First-principles data

Within HSE06, Ge on Si's site next to O on N's site in β-Si3N4 in P63/m (charge 0, spin 1/2, on the N site with 3 Si at a mean 1.73 Å, about Cs symmetry, nucleus: N with 2 Si at 1.72 Å and 1 Ge at 1.84 Å, 1.84 Å from the atom with the most spin) (remark: this charge is never the stable one) is found to have a ¹⁴N isotropic hyperfine coupling constant of 12.4 MHz, a nitrogen-14 anisotropic hyperfine parameter (A∥ − a)/2 of 7.73 MHz, a ¹⁴N quadrupole coupling constant e²qQ/h of -1.97 MHz, an electric field gradient asymmetry parameter of 0.26, a N↑ − N↓ in the atom's Voronoi cell of 0.134 electrons and a s-orbital spin population in the atom's PAW sphere of 0.006 electrons.
Within r²SCAN+rVV10, atomic N adsorbed on Si(111), with one CH3 on each top Si atom (coverage 0.87 per nm²) (remark: a bond of the surface opens) is found to have an adsorption-induced vacuum level shift of 0.02 eV and an adsorbate magnetic moment, Hirshfeld spin analysis, magnitude of 0.06 μ_B.
the gas-phase dissociation SiF2(SMe)⁻ → SiF(SMe)⁻ + F was studied in ωB97M-V//ωB97X-D3(BJ) (remark: not checked against measurements), where its dissociation energy at 0 K equals 6.36 eV.
Within ωB97M-V//PBE0-D3(BJ), the gas-phase reaction GeMe3(OH) → GeMe3 + OH (remark: not checked against measurements) is found to have a ΔH_diss(298 K) of the bond of 443.1 kJ/mol, a G(products) − G(reactants) at 298 K and 1 bar of 399 kJ/mol, a G(products) − G(reactants) at 500 K and 1 bar of 370 kJ/mol and a G(products) − G(reactants) at 700 K and 1 bar of 340 kJ/mol.
the transition state of the gas-phase ligand exchange Cu(iPr-amd) + AlH(CH3)2 → CuH + Al(iPr-amd)(CH3)2 (singlet path, step 2 of 2; iPr-amd: N,N'-diisopropylacetamidinate) was studied in ωB97X-D3(BJ), where its scissile Cu–N bond distance equals 1.94 Å, its Cu–N Mayer BO (bond cleaved in the reaction) equals 0.38, its scissile Al–H bond distance equals 3.49 Å, its Al–H Mayer BO (bond cleaved in the reaction) equals 0.00, its r(Cu–H) for the bond made in the reaction equals 1.51 Å and its Mayer bond order for the copper–hydrogen bond established in the course of the reaction equals 0.95.
Within rev-vdW-DF2, MoI2 adsorbed on O-precovered Mo(110) with 6.2 O atoms per nm² (1.12 nm² cell) (remark: this method missed its lab check on clean surfaces; the layer rearranges into a higher form than its reference, and a lower one may exist) is found to have a formation energy with Mo(s), HI(g) and H2(g) as reference states of -2.80 eV.
The reaction HCl(g) → HCl(surface, split or whole) on HCl-modified hydroxylated α-cristobalite SiO2(101), starting from 4.9 single silanols per nm² and adsorbing 1.2 HCl per nm² (1.63 nm² cell) was studied in RPBE//r²SCAN+rVV10 (remark: not checked against measurements), where its average reaction energy from zero to this coverage equals -0.18 eV and its mean energy change of the reaction on going from 0.6 nm⁻² to this coverage equals -0.12 eV.
As replacing Be (AsBe) in wurtzite beryllium monoxide (with the pure elements as reservoirs) was studied in HSE06 (remark: an unsure finite-size correction; not checked against measurements), where its formation energy (charge -5, Fermi level at VBM) equals 48.10 eV.
Within harmonic transition-state theory on rev-vdW-DF2, the reaction Si3H8* → SiH3SiHSiH3* + H* on Ni/Si-terminated NiSi(111) precovered with 2.6 Si per nm² (1.16 nm² cell) (remark: this method missed its lab check on clean surfaces' barriers) is found to have a base-10 logarithm of the forward reaction rate constant in s⁻¹ at 200 °C of 9.9, a base-10 logarithm of the forward reaction rate constant in s⁻¹ at 300 °C of 10.2, a base-10 logarithm of the forward reaction rate constant in s⁻¹ at 400 °C of 10.4, a log₁₀(k_−1/s⁻¹), reverse step, per site with θ = 1 for each reacting adsorbate, T = 300 °C of 3.7 and a log10 of the fraction of gas-phase collisions with the surface that lead to reaction at 300 °C of -1.9.
The As vacancy paired with C replacing As (VAs–CAs) in zincblende aluminium arsenide (in its lowest form at each charge) was studied in HSE06 (remark: the pair may not be bound; not checked against measurements), where its (0/-2) charge transition level above the VBM at -1.5% hydrostatic volume change equals 1.651 eV, its (0/-2) charge transition level above the VBM at +1.5% hydrostatic volume change equals 1.720 eV, its charge transition level ε(0/-2) relative to the VBM at +2% biaxial strain in the (001) plane, most favorable defect orientation equals 1.556 eV and its thermodynamic transition level (0/-2) relative to the valence band maximum, uniaxial stress along [110] giving +1% strain, energetically preferred orientation equals 1.668 eV.
An In atom (with a share of the trapped electrons; neighbours O at 2.08, 2.26, 2.32 and 2.40 Å; nearest metal Zn at 2.64 Å; 3.47 Å from the defect) at interstitial H (charge -1; as a hydroxyl; nearest metals Zn at 2.3 Å, Zn at 2.4 Å, In at 2.5 Å, Ga at 2.6 Å and Ga at 2.8 Å) in amorphous In-Ga-Zn oxide (In:Ga:Zn = 1:1:2) was studied in LAK on r²SCAN geometries (remark: such values missed their lab check, which had only other elements; a learned potential made the glass; it may ionize in a larger cell; metals trap two of the electrons, and in HSE06 such forms are almost never as stable as charge +1), where its ¹¹⁵In quadrupole coupling C_Q (eQV_zz/h) equals -419 MHz and its quadrupolar asymmetry parameter η_Q equals 0.47.
Within HSE06 ΔSCF on r²SCAN geometries, a H interstitial (H(i)) in monoclinic zirconium(IV) oxide in P2_1/c (charge -1, atom: O with 4 Zr at 2.10 to 2.32 Å, 2.2 Å from the defect) (remark: such values missed their lab check) is found to have an oxygen 1s core-electron binding energy minus its value at the same site in the defect-free lattice of -0.53 eV and an O 1s BE shift referenced to the mean over O sites in the pristine host of -0.28 eV.
B2/C54-TiSi2(111) (Si-terminated) was studied in rev-vdW-DF2, where its d_min(B–Si), adsorbate B to surface Si equals 1.98 Å, its d_min(B–Ti), adsorbate B to surface Ti equals 2.29 Å and its intra-adsorbate B–B bond length equals 1.67 Å.
Ta replacing Hf (TaHf) in hafnium(IV) oxide in Pca2_1 (with the pure elements as reservoirs) was studied in HSE06 (remark: a hybrid suits this metal reservoir poorly; not checked against measurements), where its E_form (E_F at midgap) equals 1.82 eV, its preferred defect charge q with the electron chemical potential at mid-gap equals 1 e, its formation energy (charge +1, Fermi level at VBM) equals -1.22 eV, its formation energy (charge 0, Fermi level at VBM) equals 3.46 eV, its formation energy (charge -1, Fermi level at VBM) equals 8.63 eV and its formation energy (charge -3, Fermi level at VBM) equals 19.26 eV.
the gas-phase dissociative electron attachment e⁻ + In(OiPr)2 → In(OiPr)⁻ + OiPr was studied in ωB97M-V//ωB97X-D3(BJ) (remark: not checked against measurements), where its thermochemical reaction threshold ΔE(0 K) equals 1.05 eV.
Within r²SCAN + a Boltzmann size-effect model, AuCu3-type MgPd3 ((110) top surface, current in that plane and perpendicular to [001], single crystal with fully diffuse surfaces) (remark: not checked against measurements; its bulk resistivity comes from a calculation that missed its lab check) is found to have a thin-film resistivity at 295 K and 5 nm thickness of 21.0 μΩ cm, a thin-film resistivity at 295 K and 10 nm thickness of 14.8 μΩ cm and a thin-film resistivity at 295 K and 20 nm thickness of 11.4 μΩ cm.